[rev-vdW-DF2//r²SCAN+rVV10] fluorinated monoclinic HfO2(001), with 7.6 bridging F per nm², after adsorbing 1.9 HF per nm², removal of one surface atom as H2O(g), 1.05 nm² cell (remark: not checked against measurements; an upper bound; the starting surface has a lower form): ΔE_removal at the most favorable site found, with any ligands drawn from the surface = 1.79 eV
[r²SCAN+rVV10] F adsorbed on clean Si(111)-2×2 (adatom and rest-atom structure), 7.8 atoms/nm², removal of one surface atom as SiF4(g), cell area 1.53 nm² (remark: not checked against measurements; a rebuilt layer, which a real surface needn't reach; an upper bound): ΔE_removal at the most favorable site found, with any ligands drawn from the surface = 1.90 eV
[r²SCAN+rVV10] GaN (101̄0) slab, F-capped at every top Ga and H-capped at every top N, with 1.0 HF/nm² adsorbed, removal of one surface atom as NH3(g), cell area 0.99 nm² (remark: not checked against measurements; an upper bound): ΔE_removal at the most favorable site found, with any ligands drawn from the surface = 2.77 eV
[r²SCAN+rVV10] Ta(110) + 6.5 Cl/nm² (adsorbed on the bare surface), removal of one surface atom as Ta(g), cell area 0.92 nm² (remark: not checked against measurements; an upper bound): ΔE_removal at the most favorable site found, with any ligands drawn from the surface = 9.42 eV
[rev-vdW-DF2//r²SCAN+rVV10] Ir(111) + 3.9 O/nm² (adsorbed on the bare surface), removal of one surface atom as IrO2(g), cell area 0.76 nm² (remark: not checked against measurements; an upper bound): ΔE_removal at the most favorable site found, with any ligands drawn from the surface = 6.76 eV
[r²SCAN+rVV10] ZrN (100) surface, bare before adsorption, with 1.2 × 10¹⁴ I atoms/cm² adsorbed, removal of one surface atom as ZrI(g), cell area 0.84 nm² (remark: not checked against measurements; an upper bound): ΔE_removal at the most favorable site found, with any ligands drawn from the surface = 8.92 eV
[rev-vdW-DF2//r²SCAN+rVV10] initially bare Au(100), after adsorbing 17.8 Cl per nm², removal of one surface atom as AuCl3(g), 1.34 nm² cell (remark: not checked against measurements; a lower structure may exist; a rebuilt layer, which a real surface needn't reach; an upper bound): ΔE_removal at the most favorable site found, with any ligands drawn from the surface = 2.22 eV
[RPBE//r²SCAN+rVV10] α-Al₂O₃(11̄02) following HBr adsorption on the bare surface to θ = 1.6 nm⁻², removal of one surface atom as H2O(g), cell area 1.22 nm² (remark: not checked against measurements; an upper bound): ΔE_removal at the most favorable site found, with any ligands drawn from the surface = 2.16 eV
[r²SCAN+rVV10] InP (110) surface, bare before adsorption, with 8.2 × 10¹⁴ I atoms/cm² adsorbed, removal of one surface atom as PI3(g), cell area 1.47 nm² (remark: not checked against measurements; a rebuilt layer, which a real surface needn't reach; an upper bound): ΔE_removal at the most favorable site found, with any ligands drawn from the surface = 4.08 eV
[r²SCAN+rVV10] initially bare CoSi2(111), ending in a Si-Co-Si trilayer, after adsorbing 3.6 I per nm², removal of one surface atom as CoI(g), 1.10 nm² cell (remark: not checked against measurements; an upper bound): ΔE_removal at the most favorable site found, with any ligands drawn from the surface = 6.10 eV
[r²SCAN+rVV10] initially bare cubic TaN(100), after replacing 10.4 N per nm² by 2 O each, removal of one surface atom as NO(g), 0.77 nm² cell (remark: not checked against measurements; a rebuilt layer, which a real surface needn't reach; an upper bound; r2SCAN+rVV10's magnetism here may be an artefact; the slab may be too thin; the starting surface has a lower form): ΔE_removal at the most favorable site found, with any ligands drawn from the surface = 9.29 eV
[rev-vdW-DF2//r²SCAN+rVV10] (2×1)-reconstructed Ge(100) carrying one H on every dimer atom and 0.8 adsorbed HCl/nm², removal of one surface atom as GeH2(g), cell area 1.28 nm² (remark: not checked against measurements; a rebuilt layer, which a real surface needn't reach; an upper bound): ΔE_removal at the most favorable site found, with any ligands drawn from the surface = 3.25 eV
[rev-vdW-DF2//r²SCAN+rVV10] 14.9 H/nm² adsorbed on the initially bare 4H-SiC (112̄0) surface, removal of one surface atom as CH4(g), cell area 1.07 nm² (remark: not checked against measurements; an upper bound): ΔE_removal at the most favorable site found, with any ligands drawn from the surface = 4.67 eV
[RPBE//r²SCAN+rVV10] Ru(101̄0) + 26.2 F/nm² (adsorbed on the bare surface), removal of one surface atom as RuF4(g), cell area 0.92 nm² (remark: not checked against measurements; a rebuilt layer, which a real surface needn't reach; an upper bound; its electronic state is in doubt): ΔE_removal at the most favorable site found, with any ligands drawn from the surface = 0.35 eV
[rev-vdW-DF2//r²SCAN+rVV10] Cu(100) + 11.8 F/nm² (adsorbed on the bare surface), removal of one surface atom as Cu(g), cell area 1.01 nm² (remark: not checked against measurements; a rebuilt layer, which a real surface needn't reach; an upper bound): ΔE_removal at the most favorable site found, with any ligands drawn from the surface = 3.73 eV
[r²SCAN+rVV10] RuAl (110) surface, bare before adsorption, with 12.0 × 10¹⁴ I atoms/cm² adsorbed, removal of one surface atom as RuI(g), cell area 1.00 nm² (remark: not checked against measurements; a rebuilt layer, which a real surface needn't reach; an upper bound; r2SCAN+rVV10's magnetism here may be an artefact): ΔE_removal at the most favorable site found, with any ligands drawn from the surface = 5.07 eV